First-principles data

4H-silicon carbide (P6_3mc), Si(C)-O(i), 4H polytype, charge -1, spin 1/2, on the hexagonal site of C, about Cs symmetry, nucleus: Si with 1 O at 1.82 Å, 3 C at 1.89 to 1.90 Å and 1 Si at 2.24 Å, 2.24 Å from the atom with the most spin; r2SCAN on HSE06 geometries (remark: this charge is never the stable one; the isotropic part lacks core polarization); ²⁹Si Fermi contact term -75.0 MHz; ²⁹Si dipolar hyperfine coupling T (A∥ = a_iso + 2T) -21.3 MHz
diamond cubic Si (Fd-3m), Ga on Si's site next to interstitial Mn, charge 0, spin 2, about Cs symmetry, nucleus: Si with 4 Si at 2.34 to 2.43 Å and 1 Mn at 2.45 Å, 2.45 Å from the atom with the most spin; DD-PBE0 on HSE06 geometries (remark: the isotropic part lacks core polarization); ²⁹Si Fermi contact term 13.0 MHz; ²⁹Si dipolar hyperfine coupling T (A∥ = a_iso + 2T) 1.23 MHz